Calculated properties

When Rb4F3Br [Pmmm, #47] is calculated with HSE06, the V/N is 29 Å3/atom.
We ran r²SCAN on Pd5In [C2/m] and found that its volumetric mass density is 11.49 g/cc, its mean nearest-neighbor separation is 2.794 Å, its lattice constant a is 4.848 Å, its cell length b is 8.439 Å, its c-axis lattice parameter is 4.833 Å and its ∠(a, c) of the conventional cell is 108.9 degrees.